1. Hf0.5Zr0.5O2 (polar orthorhombic Pca2₁) doped with Zn on 3.12% of the cation sublattice and charge-balanced by vacancies on 1.56% of O sites, +2% biaxially strained (111) film, disorder represented by a single Zr16Hf15ZnO63 SQS, concerted polarization flip via Pbcm as the oxygens pass between cations from one side of their plane to the other: DFT-PBEsol (remark: the same calculation in r2SCAN+rVV10 missed its lab check; real films switch at far lower fields) intrinsic coercive field for forward switching, from the steepest slope of the energy path 17.2 MV/cm, intrinsic coercive field for backward switching, from the steepest slope of the energy path 16.4 MV/cm
2. polar orthorhombic Hf0.5Zr0.5O2 with Sn substituting for 6.25% of the cations, (001)-oriented film at 0% epitaxial strain, biaxial, one Hf15Zr15Sn2O64 special quasirandom structure, uniform switching in which polar layers become spacers and vice versa: DFT-PBEsol (remark: the same calculation in r2SCAN+rVV10 missed its lab check; real films switch at far lower fields) intrinsic coercive field for forward switching, from the steepest slope of the energy path 13.2 MV/cm, intrinsic coercive field for backward switching, from the steepest slope of the energy path 12.7 MV/cm
3. HfO2 (polar orthorhombic Pca2₁) doped with Sc on 12.5% of the cation sublattice and charge-balanced by vacancies on 3.12% of O sites, (001)-oriented film at -2% epitaxial strain, biaxial, one Hf28Sc4O62 special quasirandom structure, uniform switching in which polar layers become spacers and vice versa: DFT-PBEsol (remark: the same calculation in r2SCAN+rVV10 missed its lab check; real films switch at far lower fields) intrinsic coercive field for forward switching, from the steepest slope of the energy path 11.4 MV/cm, intrinsic coercive field for backward switching, from the steepest slope of the energy path 10.6 MV/cm
4. ZrO2 (polar orthorhombic Pca2₁) doped with Ga on 6.25% of the cation sublattice and charge-balanced by vacancies on 1.56% of O sites, -1% biaxially strained (001) film, disorder represented by a single Zr30Ga2O63 SQS, concerted polarization flip via Pbcm as the oxygens pass between cations from one side of their plane to the other: DFT-PBEsol (remark: the same calculation in r2SCAN+rVV10 missed its lab check; real films switch at far lower fields) intrinsic coercive field for forward switching, from the steepest slope of the energy path 14.6 MV/cm, intrinsic coercive field for backward switching, from the steepest slope of the energy path 12.1 MV/cm
5. wurtzite GaN with Li on 12.5% of the cation sites and Ti on 25% of the cation sites, stress-free, one quasi-random Ga30Ti12Li6N48 cell, uniform polarization reversal through the layered hexagonal structure: DFT-r2SCAN (remark: the same calculation in r2SCAN+rVV10 missed its lab check; real films switch at far lower fields) intrinsic coercive field for forward switching, from the steepest slope of the energy path 17.0 MV/cm, intrinsic coercive field for backward switching, from the steepest slope of the energy path 19.4 MV/cm
6. polar orthorhombic (Pca21) HfO2 with Sc on 3.12% of the cation sites and P on 3.12% of the cation sites, stress-free, one quasi-random Hf30ScPO64 cell, uniform polarization reversal with the polar and spacer layers swapping roles: DFT (LDA) (remark: the same calculation in r2SCAN+rVV10 missed its lab check; another path to the same state is lower; real films switch at far lower fields) intrinsic coercive field for forward switching, from the steepest slope of the energy path 18.2 MV/cm, intrinsic coercive field for backward switching, from the steepest slope of the energy path 17.3 MV/cm
7. polar orthorhombic (Pca21) ZrO2 with Nd on 6.25% of the cation sites and compensating vacancies on 1.56% of the O sites, (001) film at -2% biaxial strain, one quasi-random Zr30Nd2O63 cell, uniform polarization reversal with oxygen crossing the cation planes, through Pbcm: DFT-PBEsol (remark: the same calculation in r2SCAN+rVV10 missed its lab check; real films switch at far lower fields) intrinsic coercive field for forward switching, from the steepest slope of the energy path 15.3 MV/cm, intrinsic coercive field for backward switching, from the steepest slope of the energy path 13.9 MV/cm
8. Zn and Hf co-doped wurtzite AlN (8.33% and 8.33% of cation sites, respectively), (0001) epitaxial film, biaxial strain of +1%, alloy modelled by one Al40Zn4Hf4N48 SQS, spatially uniform P reversal passing through hexagonal BN-like layers: r2SCAN+rVV10 (remark: this method missed its lab check; real films switch at far lower fields) intrinsic coercive field for forward switching, from the steepest slope of the energy path 27.0 MV/cm, intrinsic coercive field for backward switching, from the steepest slope of the energy path 27.1 MV/cm
9. Zn and Ge co-doped wurtzite GaN (12.5% and 12.5% of cation sites, respectively), zero pressure, single Ga36Zn6Ge6N48 SQS realization, uniform (no nucleation or domain walls) switching through the layered hexagonal structure: DFT-r2SCAN (remark: the same calculation in r2SCAN+rVV10 missed its lab check; real films switch at far lower fields) intrinsic coercive field for forward switching, from the steepest slope of the energy path 38.5 MV/cm, intrinsic coercive field for backward switching, from the steepest slope of the energy path 38.3 MV/cm
10. wurtzite AlN with Zn on 16.7% of the cation sites and Zr on 16.7% of the cation sites, (0001) film at +2% biaxial strain, one quasi-random Al32Zn8Zr8N48 cell, uniform polarization reversal through the layered hexagonal structure: DFT-r2SCAN (remark: the same calculation in r2SCAN+rVV10 missed its lab check; real films switch at far lower fields) intrinsic coercive field for forward switching, from the steepest slope of the energy path 20.4 MV/cm, intrinsic coercive field for backward switching, from the steepest slope of the energy path 20.0 MV/cm
11. HfO2 (polar orthorhombic, No. 29) doped with La and V on 6.25% and 6.25% of the cation sites respectively, σ = 0, Hf28La2V2O64 SQS (one configuration), homogeneous P reversal through Pbcm, O anions traversing the metal planes: DFT-r2SCAN (remark: the same calculation in r2SCAN+rVV10 missed its lab check; real films switch at far lower fields) intrinsic coercive field for forward switching, from the steepest slope of the energy path 15.2 MV/cm, intrinsic coercive field for backward switching, from the steepest slope of the energy path 10.4 MV/cm
12. Sr and Hf co-doped wurtzite GaN (8.33% and 8.33% of cation sites, respectively), zero pressure, single Ga40Sr4Hf4N48 SQS realization, uniform (no nucleation or domain walls) switching through the layered hexagonal structure: r2SCAN+rVV10 (remark: this method missed its lab check; real films switch at far lower fields) intrinsic coercive field for forward switching, from the steepest slope of the energy path 34.6 MV/cm, intrinsic coercive field for backward switching, from the steepest slope of the energy path 31.0 MV/cm
13. wurtzite AlN with Ca on 12.5% of the cation sites and Sn on 12.5% of the cation sites, stress-free, one quasi-random Al36Ca6Sn6N48 cell, uniform polarization reversal through the layered hexagonal structure: DFT-r2SCAN (remark: the same calculation in r2SCAN+rVV10 missed its lab check; real films switch at far lower fields) intrinsic coercive field for forward switching, from the steepest slope of the energy path 30.0 MV/cm, intrinsic coercive field for backward switching, from the steepest slope of the energy path 27.3 MV/cm
14. In and Gd co-doped wurtzite AlN (12.5% and 12.5% of cation sites, respectively), zero pressure, single Al36In6Gd6N48 SQS realization, uniform (no nucleation or domain walls) switching through the layered hexagonal structure: DFT-PBEsol (remark: the same calculation in r2SCAN+rVV10 missed its lab check; real films switch at far lower fields) intrinsic coercive field for forward switching, from the steepest slope of the energy path 26.6 MV/cm, intrinsic coercive field for backward switching, from the steepest slope of the energy path 26.5 MV/cm
15. polar orthorhombic ZrO2 (space group Pca2₁), (101) film, ε_biax = -1%, homogeneous ferroelectric switching with a tetragonal intermediate structure: DFT (LDA) (remark: the same calculation in r2SCAN+rVV10 missed its lab check; real films switch at far lower fields) intrinsic coercive field for forward switching, from the steepest slope of the energy path 11.3 MV/cm, intrinsic coercive field for backward switching, from the steepest slope of the energy path 11.3 MV/cm
16. Be and Ge co-doped wurtzite AlN (4.17% and 4.17% of cation sites, respectively), zero pressure, single Al44Be2Ge2N48 SQS realization, uniform (no nucleation or domain walls) switching through the layered hexagonal structure: r2SCAN+rVV10 (remark: this method missed its lab check; real films switch at far lower fields) intrinsic coercive field for forward switching, from the steepest slope of the energy path 32.0 MV/cm, intrinsic coercive field for backward switching, from the steepest slope of the energy path 32.4 MV/cm
17. ZrO2 (polar orthorhombic Pca2₁) doped with La on 6.25% of the cation sublattice and charge-balanced by vacancies on 1.56% of O sites, (001)-oriented film at -1% epitaxial strain, biaxial, one Zr30La2O63 special quasirandom structure, uniform switching in which polar layers become spacers and vice versa: r2SCAN+rVV10 (remark: this method missed its lab check; real films switch at far lower fields) intrinsic coercive field for forward switching, from the steepest slope of the energy path 8.8 MV/cm, intrinsic coercive field for backward switching, from the steepest slope of the energy path 2.1 MV/cm
18. Hf0.75Zr0.25O2 (polar orthorhombic Pca2₁) doped with Ca on 3.12% of the cation sublattice and charge-balanced by vacancies on 1.56% of O sites, zero pressure, single Hf23Zr8CaO63 SQS realization, uniform (no nucleation or domain walls) switching through the tetragonal phase: r2SCAN+rVV10 (remark: this method missed its lab check; real films switch at far lower fields) intrinsic coercive field for forward switching, from the steepest slope of the energy path 12.7 MV/cm, intrinsic coercive field for backward switching, from the steepest slope of the energy path 11.2 MV/cm
19. ZrO2 (polar orthorhombic, No. 29) doped with Sr and W on 3.12% and 3.12% of the cation sites respectively, zero stress, single Zr30SrWO64 SQS cell, homogeneous polarization switching with polar and spacer layers interchanged: DFT (LDA) (remark: the same calculation in r2SCAN+rVV10 missed its lab check; real films switch at far lower fields) intrinsic coercive field for forward switching, from the steepest slope of the energy path 9.0 MV/cm, intrinsic coercive field for backward switching, from the steepest slope of the energy path 9.3 MV/cm
20. polar orthorhombic ZrO2 with Ce substituting for 12.5% of the cations, -2% biaxially strained (111) film, disorder represented by a single Zr28Ce4O64 SQS, concerted polarization flip via Pbcm as the oxygens pass between cations from one side of their plane to the other: DFT-r2SCAN (remark: the same calculation in r2SCAN+rVV10 missed its lab check; real films switch at far lower fields) intrinsic coercive field for forward switching, from the steepest slope of the energy path 13.0 MV/cm, intrinsic coercive field for backward switching, from the steepest slope of the energy path 12.4 MV/cm
21. polar orthorhombic (Pca21) ZrO2 with Sc on 6.25% of the cation sites and Cl on 3.12% of the anion sites, zero pressure, single Zr30Sc2O62Cl2 SQS realization, uniform (no nucleation or domain walls) switching through the tetragonal phase: DFT-PBEsol (remark: the same calculation in r2SCAN+rVV10 missed its lab check; real films switch at far lower fields) intrinsic coercive field for forward switching, from the steepest slope of the energy path 11.5 MV/cm, intrinsic coercive field for backward switching, from the steepest slope of the energy path 9.2 MV/cm
22. oxygen-deficient ferroelectric o-phase ZrO2 (Pca2_1), uncompensated, O-site vacancy fraction 3.12%, film normal (111), +2% biaxial strain, Zr32O62 supercell, collective polarization reversal by polar-spacer layer role swap: DFT-PBEsol (remark: the same calculation in r2SCAN+rVV10 missed its lab check; real films switch at far lower fields) intrinsic coercive field for forward switching, from the steepest slope of the energy path 8.7 MV/cm, intrinsic coercive field for backward switching, from the steepest slope of the energy path 4.9 MV/cm
23. wurtzite Al0.75Sc0.25N with O on 6.25% of the anion sites and compensating vacancies on 2.08% of the cation sites, (0001) film at +3% biaxial strain, one quasi-random Al35Sc12N45O3 cell, uniform polarization reversal through the layered hexagonal structure: r2SCAN+rVV10 (remark: this method missed its lab check; real films switch at far lower fields) intrinsic coercive field for forward switching, from the steepest slope of the energy path 14.6 MV/cm, intrinsic coercive field for backward switching, from the steepest slope of the energy path 13.0 MV/cm
24. HfO2 (polar orthorhombic, No. 29) doped with Si and Sn on 6.25% and 6.25% of the cation sites respectively, zero pressure, single Hf28Si2Sn2O64 SQS realization, uniform (no nucleation or domain walls) switching through the tetragonal phase: DFT-r2SCAN (remark: the same calculation in r2SCAN+rVV10 missed its lab check; the polar phase is strongly distorted; the tetragonal structure is distorted; real films switch at far lower fields) intrinsic coercive field for forward switching, from the steepest slope of the energy path 28.7 MV/cm, intrinsic coercive field for backward switching, from the steepest slope of the energy path 15.2 MV/cm